RbScO2 (P63/mmc); HSE06; calculated E_gap 5.09 eV
CaZn3O4 (Pmn21); HSE06; calculated E_gap 3.05 eV